Calculated properties

1. Sc$_3$AlO$_6$ (R3): DFT (PBE) (remark: doubtful) hole mass (harmonic mean over directions) 1.329 m_e
2. Ga$_3$Al$_3$AsP$_5$ (P1), under an applied pressure of 1.5 GPa: DFT-LDA hole mass (harmonic mean over directions) 0.262 m_e
3. AuCu$_5$I$_6$ (P3m1): DFT-LDA hole mass (harmonic mean over directions) 0.400 m_e
4. spinel Y$_2$CdS$_4$ (Fd$\bar{3}$m), (001) biaxial strain, ε = -3%: DFT-LDA hole mass (harmonic mean over directions) 0.450 m_e, energy relative to the unstrained cell 10.20 meV/atom, mean in-plane stress, positive in tension -2.289 GPa
5. Mg$_3$Zn$_2$Se$_5$ (C2/m): DFT (PBEsol) hole mass (harmonic mean over directions) 0.397 m_e
6. wurtzite AlSb, (11$\bar{2}$0) biaxial strain, ε = +1%: DFT (PBE) hole mass (harmonic mean over directions) 0.184 m_e, energy relative to the unstrained cell 1.895 meV/atom, mean in-plane stress, positive in tension 1.022 GPa; vs observed: unstrained AlSb (F-43m): hole mass 0.4 m_e (mean value)
7. Ga$_2$PAs (Cm), (100) biaxial strain, ε = -2%: DFT (PBEsol) hole mass (harmonic mean over directions) 0.167 m_e, energy relative to the unstrained cell 9.490 meV/atom, mean in-plane stress, positive in tension -3.497 GPa
8. Ge$_2$ZrTiO$_6$ (Pmm2): DFT-LDA (remark: doubtful) hole mass (harmonic mean over directions) 0.614 m_e
9. Cs4BiTaCl12 (R-3m), +1% biaxial strain in the (0001) plane: DFT (PBE) hole mass (harmonic mean over directions) 3.547 m_e, energy relative to the unstrained cell 0.247 meV/atom, mean in-plane stress, positive in tension 0.104 GPa
10. alpha-GeTe (R3m), +1.6% biaxial strain in the (11-20) plane: r2SCAN meta-GGA hole mass (harmonic mean over directions) 0.197 m_e, energy relative to the unstrained cell 2.812 meV/atom, mean in-plane stress, positive in tension 1.073 GPa; vs observed: GeTe (R3m): hole mass 0.3 m_e (2e+20 carriers per cm³, density-of-states)
11. Ba$_2$CaWO$_6$ (I4/m): r2SCAN meta-GGA (remark: doubtful) hole mass (harmonic mean over directions) 5.141 m_e
12. LiGaO$_2$ (P4/mmm), -0.8% uniaxial deformation along [001]: DFT-LDA hole mass (harmonic mean over directions) 1.133 m_e, energy relative to the unstrained cell 0.944 meV/atom, uniaxial stress, positive in tension -4.574 GPa
13. beta-Zn$_2$V$_2$O$_7$: AM05+U (remark: doubtful) hole mass (harmonic mean over directions) 1.407 m_e
14. Pb$_2$TiZrO$_6$ (Fm$\bar{3}$m): r2SCAN meta-GGA hole mass (harmonic mean over directions) 0.475 m_e
15. MgSc2PbO6 (P-6m2): DFT (PBE) (remark: doubtful) hole mass (harmonic mean over directions) 3.551 m_e
16. Sc$_2$Al$_3$GaN$_6$ (P4mm): DFT (PBE) hole mass (harmonic mean over directions) 0.306 m_e
17. NbOI$_2$, sheet: AM05 (remark: doubtful) hole mass (harmonic mean over directions) 1.721 m_e
18. In2GaP3 (I-4m2): TASK hole mass (harmonic mean over directions) 0.233 m_e
19. LaYAl2O6 (R32), +1.2% uniaxial strain along [11-20]: DFT-LDA (remark: doubtful: the cells may differ in a second way, such as a distortion that only some of them made, so their differences needn't come from the stated change) hole mass (harmonic mean over directions) 1.030 m_e
20. BaHg$_2$Si$_2$Se$_7$ (Pc), (001) biaxial strain, ε = +3%: DFT (PBEsol) (remark: doubtful) hole mass (harmonic mean over directions) 1.087 m_e
21. Sc$_3$InAlN$_5$ (I4mm): DFT (PBE) hole mass (harmonic mean over directions) 0.342 m_e
22. WMoSSe$_3$ (P3m1), under biaxial strain of -2.25% in the (0001) plane, other dimensions fixed: GFN1-xTB (tight binding) hole mass (harmonic mean over directions) 0.877 m_e, energy relative to the unstrained cell 11.50 meV/atom, mean in-plane stress, positive in tension -4.572 GPa
23. KLiTa$_2$O$_6$ (Pmm2), uniaxial ε_[010] = +1.6%, ε$_⊥$ = 0: DFT (PBE) (remark: doubtful) hole mass (harmonic mean over directions) 1.711 m_e
24. tetragonal CaTiO$_3$ (I4/mcm), -3% uniaxial deformation along [110]: GLLB-SC hole mass (harmonic mean over directions) 0.825 m_e